With an index that was given by hand, we obtain for ScNiSn (P-62m) (gap: HSE06, wavelength: 365, period: 100, width: 30, height: 150) (remark: with an index that was given by hand) a wire-grid extinction ratio at 365 nm of 36.6 dB, a wire-grid transmittance at 365 nm of 64 %, a film's refractive index n at 365 nm of 3.12 and a film's extinction coefficient k at 365 nm of 2.60.